Calculated properties

rev-vdW-DF2 gives MoO2Cl2 adsorbed on the silicon-terminated (112) face of tetragonal MoSi2 already covered with 4.8 chlorine atoms per square nanometer (cell cross-section 1.24 nm^2) (remark: the surface itself rearranges; the layer rearranges into a higher form than its reference, and a lower one may exist) a shortest Mo–Si bond length between adsorbate and surface of 2.43 Å, a shortest Mo_ads–Mo_surf distance of 2.62 Å, a shortest Cl–Si bond length between adsorbate and surface of 2.25 Å, a shortest O–Si bond length between adsorbate and surface of 1.66 Å, a shortest O–Mo bond length between adsorbate and surface of 2.18 Å and a longest Mo–Cl bond in the adsorbed species of 2.50 Å.